DFT results

At the PBEsol level, a neutral Zn antisite on the Ag site (ZnAg) (site 1 of 6) in Ag₁₀BaZn₂ in P1̄, no. 2 (26 atoms/cell) shows a DOS within ~0.4 eV of EF of 0.328 states/eV per atom.